Calculated properties

crystal	symmetry	system	functional	remark	result
KAg₃ZrS₄	P-43m	-	PBEsol	-	E_f -0.8 eV per atom
ordered Sn₃Te₁.₅Se₀.₅S₂	P1	-	PET-OMat-S (machine-learned potential)	-	E_f -0.3 eV per atom
Ag₃PTe₄	Pmn2₁	(100)-oriented surface, 8.7 Å thick film	BLYP	doubtful: it includes the strain energy of another functional's geometry	surface energy σ 0.0 J/m2
2H-molybdenum disulfide	-	Mo-site Y, site fraction 1/8	PBEsol+SOC	doubtful: the moment doesn't fit the electron count, so bands are partly filled on this k-mesh	total magnetic moment per cell 2.063 μB; maximum local spin moment 0.404 μB; magnitude of the largest atomic orbital magnetic moment 0.032 μB
TaMoFe4	P-3m1	(10-10) surface, 4.0 Å film	PBEsol	-	net spin moment 1.1 μ_B/atom
NbW₃Mo₂C₃	P3m1	neutral C self-interstitial, vs. pure elements, 36 atoms/cell	r2SCAN-L	doubtful: it includes the strain energy of another functional's geometry	defect formation enthalpy ΔHf 0.9 eV
TaS₅	P2₁/m	-	rVV10	-	lowest zone-center optical phonon frequency (negative if imaginary) 50.79 cm^-1
lutetium niobate (LuNbO₄)	C2/m	-	HSE06	-	calculated minimum direct band gap 5.449 eV